We ran r2SCAN on K3IrO5 in P3121 and found that its electrons per atom (filled shells, K 3p) is 6.0, its band centre from the valence band top (filled shells, K 3p) is -12.71 eV, its electrons per atom (filled shells, Ir 5d) is 5.8, its band centre from the valence band top (filled shells, Ir 5d) is -6.05 eV, its electrons per atom (filled shells, O 2p) is 4.9 and its band centre from the valence band top (filled shells, O 2p) is -2.93 eV.

We ran r2SCAN+U on BaMnGaF7 in C2/c and found that its elastic constant (C11) is 96.6 GPa, its elastic constant (C12) is 59.2 GPa, its elastic constant (C13) is 44.0 GPa, its elastic constant (C22) is 118 GPa, its elastic constant (C23) is 46.8 GPa and its elastic constant (C33) is 131 GPa.

We ran r2SCAN on CsRbTlF3 in P21/m, no. 11 and found that its volume is 24.7 Å³/atom.

We ran r2SCAN on YB4 in P4/mbm, no. 127 and found that its mean Bader charge (Y) is 1.79 e and its mean Bader charge (B) is -0.45 e.

When TiIr4Al3 in I4/mmm is calculated with r2SCAN, the plasma frequency is 4.98 eV, the rms Fermi velocity is 6.91 ×10⁵ m/s, the resistivity times mean free path is 14.1 ×10⁻¹⁶ Ω m², the lowest plasma frequency is 2.96 eV, the highest plasma frequency is 7.55 eV and the resistivity times mean free path along best axis is 5.96 ×10⁻¹⁶ Ω m².

When K2HgSnSe4 in I-42m, no. 121 is calculated with r2SCAN+rVV10, the field gradient Vzz (Se) is -27.6 ×10²¹ V/m² and the field gradient's asymmetry (Se) is 0.96.

When Sc3Cu4Si2 in P-62m, no. 189 is calculated with r2SCAN, the mean Bader charge (Sc) is 1.56 e, the mean Bader charge (Cu) is -0.52 e and the mean Bader charge (Si) is -1.29 e.

When CsLiHgF4 in P21/m, no. 11 is calculated with HSE06, the calculated band gap is 4.53 eV.

When Rb2NdTbS4 in P2/m is calculated with r2SCAN+rVV10 shifted to the HSE06 gap, the refractive index at 589 nm (perpendicular to the ab plane) is 2.18, the refractive index at 589 nm (along b) is 2.31 and the refractive index at 589 nm (along a) is 2.31.

We ran r2SCAN on Ca3MgZn3 in P21/m, no. 11 and found that its resistivity times mean free path along worst axis is 26.4 ×10⁻¹⁶ Ω m².

We ran r2SCAN+rVV10 on TiTeSe4 in C2/m, no. 12 and found that its electrons per atom (filled shells, Ti 3d) is 2.6, its band centre from the valence band top (filled shells, Ti 3d) is -2.91 eV, its electrons per atom (filled shells, Te 5s) is 1.9, its band centre from the valence band top (filled shells, Te 5s) is -12.12 eV, its electrons per atom (filled shells, Te 5p) is 3.2 and its electrons per atom (filled shells, Se 4p) is 4.5.

We ran r2SCAN on Nb2FeAl3 in P63/mmc, no. 194 and found that its electrons per atom (filled shells, Nb 4d) is 4.3, its band centre from the Fermi level (filled shells, Nb 4d) is -1.89 eV, its electrons per atom (filled shells, Fe 3d) is 6.8, its band centre from the Fermi level (filled shells, Fe 3d) is -2.35 eV, its electrons per atom (filled shells, Al 3p) is 2.3 and its band centre from the Fermi level (filled shells, Al 3p) is -3.60 eV.

We ran r2SCAN on Zr4Bi2AsP in P-3m1, no. 164 (remark: metallic, and in good metals electrons carry most of the heat) and found that its bulk over shear modulus is 1.77, its longitudinal sound speed is 4.85 km/s, its transverse sound speed is 2.75 km/s, its mean sound speed is 3.06 km/s, its Debye temperature is 322 K and its minimum lattice thermal conductivity is 0.72 W/(m K).

We ran r2SCAN+U shifted to the HSE06 gap on NiPtTeO6 in P42nm and found that its refractive index at long wavelengths is 2.37, its electronic permittivity is 5.62, its refractive index at 589 nm is 2.50, its birefringence at long wavelengths is 0.206, its birefringence at 589 nm is 0.230 and its onset of direct absorption at 1 per μm is 2.93 eV.

When CuSeS in Pmn21, no. 31 is calculated with r2SCAN, the wavelength (dip in reflectance) is 600 nm and the reflectance (dip in reflectance) is 17 %.

When CoRhIO6 in P-31c, no. 163 is calculated with r2SCAN, the field gradient Vzz (I) is 4.78 ×10²¹ V/m², the field gradient's asymmetry (I) is 0.00, the quadrupole coupling size (I) is 79.6 MHz, the highest NQR line (I) is 23.9 MHz, the field gradient Vzz (O) is -14.7 ×10²¹ V/m² and the field gradient's asymmetry (O) is 0.74.